{"formula": "carbon tetrabromide", "sg": "Cmc21, #36", "xc": "HSE06+D3", "theoretical band gap [eV]": 4.41}
{"formula": "TaK3SeTe3", "sg": "R3m, #160", "case": "+1% uniaxial strain along [0001], other dimensions held", "xc": "HSE", "mean distance to the nearest neighbour [Å]": 2.807, "shortest distance from Se to its first shell of neighbours [Å]": 2.360, "longest distance from Se to its first shell of neighbours [Å]": 2.360}
{"formula": "Au2AgIn", "sg": "I4/mmm", "xc": "r²SCAN", "density of states within about 0.2 eV of the Fermi level [states/eV per atom]": 0.290}
{"formula": "ScGeTe4", "sg": "Cmc21, #36", "case": "at 1.5 GPa", "xc": "DFT-LDA", "theoretical band gap [eV]": 0.00}
{"formula": "SnSc4SiS2", "sg": "I-4m2, #119", "xc": "HSE", "theoretical band gap [eV]": 0.00}
{"formula": "CuPdV3", "sg": "I4mm, #107", "xc": "vdW-DF2", "density of states within about 0.2 eV of the Fermi level [states/eV per atom]": 0.907}
{"formula": "gamma-iron", "xc": "DFT-LDA", "density of states within about 0.2 eV of the Fermi level [states/eV per atom]": 1.539, "mean Fermi velocity [10⁵ m/s]": 3.935, "largest spin moment on one atom [μB]": 0.001, "spin polarisation near the Fermi level [%]": -39.53, "experiment": "ordered moment 0.7 μB (fcc, for Fe, metastable fcc phase)"}
{"formula": "Co2BiF9", "sg": "P321, #150", "xc": "AM05", "density of states within about 0.4 eV of the Fermi level [states/eV per atom]": 0.583, "spin polarisation near the Fermi level [%]": -75.36, "largest spin moment on one atom [μB]": 2.985}
{"formula": "NbLuSe4", "sg": "C2/c, #15", "case": "+1% biaxial strain in the (001) plane", "xc": "PET-OMat-S (machine-learned potential)", "energy relative to the unstrained cell [meV/atom]": 0.982, "mean in-plane stress, positive in tension [GPa]": 0.631}
{"formula": "ZnHg3Te4", "sg": "Pmm2, #25", "xc": "PBEsol+D3(BJ)", "remark": "doubtful: it includes the strain energy of another functional's geometry", "energy relative to the I-42m order [meV/atom]": 2.795}
{"formula": "Cd2ZnC10N4O8H14Cl4", "sg": "P-1, #2", "xc": "GGA-PBEsol", "remark": "doubtful", "hole mass (harmonic mean over directions) [m_e]": 4.143}
{"formula": "Ir6CrSc", "sg": "P4/mmm, #123", "xc": "SevenNet-l3i5 (machine-learned potential)", "shear modulus (Hill average) [GPa]": 130.6, "Young's modulus (Hill average) [GPa]": 344.1, "elastic constant C11 [GPa]": 506.4, "elastic constant C12 [GPa]": 168.1, "elastic constant C13 [GPa]": 262.7, "elastic constant C33 [GPa]": 434.7}
{"formula": "chalcopyrite-type zinc tin antimonide", "case": "+3% uniaxial strain along [100]", "xc": "PET-OMat-S (machine-learned potential)", "energy relative to the unstrained cell [meV/atom]": 3.185, "uniaxial stress, positive in tension [GPa]": 1.075}
{"formula": "GaV2S4", "sg": "I41/amd, #141", "case": "-1% uniaxial strain along [110]", "xc": "GGA-PBEsol", "magnetic moment [μB per atom]": 0.00}
{"formula": "Hf5C4O", "sg": "R-3m", "case": "on the lattice of Ti5C4O", "xc": "HISS", "density of states within about 0.2 eV of the Fermi level [states/eV per atom]": 0.179}
{"formula": "Ga2Li2SiS6", "sg": "Cc, #9", "xc": "GGA-PBEsol", "electron effective mass [electron masses]": 0.43}